| Formula | System | Functional | Remark | Total net spin on silicon atoms [electrons] | Total net spin on tantalum atoms [electrons] |
|---|---|---|---|---|---|
| silicon | tantalum interstitial (Taᵢ), spin-1/2 defect with charge 0 in a roughly C_3v configuration | DD-PBE0 on HSE06 geometries | sensitive to the k-mesh | 0.71 | 0.29 |